Compound, System, Method, Remark, Result
Si(001)–SiO2 interface model 2, "O vacancy with added H (charge 0; spin moment 1 μB; 1.1 Å into the Si from the interface; nearest its centre are Si at 1.6 Å, H at 1.6 Å and Si at 1.7 Å) in a stack", PBEsol on HSE06 geometries, atoms' shifts narrowly missed their lab check; one small model of the interface; the passivant doesn't stay bonded at the defect, initial-state Si 2p binding-energy shift caused by the defect (one atom 1.6 Å from the defect's centre) -0.63 eV; initial-state Si 2p binding-energy shift caused by the defect (one atom 1.7 Å from the defect's centre) -0.44 eV; initial-state O 1s binding-energy shift caused by the defect (one atom 2.4 Å from the defect's centre) 0.12 eV; initial-state Si 2p binding-energy shift caused by the defect (one atom 2.5 Å from the defect's centre) -0.48 eV; initial-state Si 2p binding-energy shift caused by the defect (one atom 2.8 Å from the defect's centre) 0.07 eV; initial-state Si 2p binding-energy shift caused by the defect (one atom 3.0 Å from the defect's centre) -0.21 eV
SiO2/4H-SiC structure (polar faces) after nitridation, "O vacancy (charge 0; 0.9 Å into the amorphous SiO2 from the interface at the Si face (0001) of 4H-SiC; nearest its centre are Si at 1.4 Å, Si at 1.5 Å and O at 2.4 Å) in a stack", PBEsol on HSE06 geometries, atoms' shifts narrowly missed their lab check; one small model of the interface, "initial-state Si 2p binding-energy shift caused by the defect (one atom 1.4 Å from the defect's centre) -0.09 eV; initial-state Si 2p binding-energy shift caused by the defect (one atom 1.5 Å from the defect's centre) -0.18 eV; initial-state O 1s binding-energy shift caused by the defect (one atom 2.4 Å from the defect's centre) 0.13 eV; initial-state O 1s binding-energy shift caused by the defect (one atom 2.6 Å from the defect's centre) 0.00 eV; initial-state N 1s binding-energy shift caused by the defect (one atom 2.7 Å from the defect's centre) -0.02 eV; initial-state C 1s binding-energy shift caused by the defect (one atom 2.8 Å from the defect's centre, the lower in value of 2 sorts there) 0.02 eV"